DFT results

At the hybrid DFT (HSE06) level, Hf-site Mg (MgHf) in monoclinic HfO₂ (net spin 1 μB at charge -1 and 0 μB at charge -2) (remark: one charge is never the lowest (negative U); from an extrapolated curve; such barriers missed their lab check, and real ones can be far lower) shows a ΔEb for e⁻ capture (Marcus), initial charge state -1 of 2.38 eV.
According to HSE06-D3(BJ)//r2SCAN+rVV10, the reaction CH3(g) + H* → CH4(g) (abstraction by a radical) at a surface Si atom on H-covered 3C-SiC(001)-2×1 (1.52 nm² cell) (remark: r2SCAN+rVV10 missed its lab check on barriers) has an activation energy with respect to the adsorbed reactant of 0.17 eV, a saddle-point energy relative to the separated reactants of 0.00 eV, a reverse activation energy from the adsorbed products of 1.10 eV and an overall activation energy, largest rise from any state to a later one, with desorption included of 0.17 eV.
According to DFT (r2SCAN), O-site S (SO) in β-Ga₂O₃ (C2/m) (in its lowest form at each charge) (remark: not checked against measurements) has a lowest principal value of the force dipole tensor at defect charge q = 0 (positive when it dilates the crystal) of 10.1 eV, an intermediate eigenvalue of the elastic dipole tensor in charge state 0 (positive for lattice expansion) of 12.6 eV and a largest principal value of the elastic dipole tensor in charge state 0 (positive for lattice expansion) of 17.4 eV.
At the optB88-vdW//rev-vdW-DF2 level, CH3N(CH3)CH2C(CH3)O adsorbed on Si-terminated NiSi2(111) (remark: the same calculation in rev-vdW-DF2 missed its lab check on binding energies) shows an adsorption free energy in the harmonic approximation at 200 °C and 10 Pa of -0.34 eV, an adsorption free energy in the harmonic approximation at 300 °C and 10 Pa of -0.01 eV and an adsorption free energy in the harmonic approximation at 400 °C and 10 Pa of 0.32 eV.